Simulation summary

GGA-PBEsol run on CoRu2Ni3Si6 (P4mm, tetragonal) finished: formation energy = -0.5 eV/atom
DFT-LDA run on Ta3TiW2C3 (P3m1, trigonal) finished: density of states within about 0.2 eV of the Fermi level = 0.492 states/eV per atom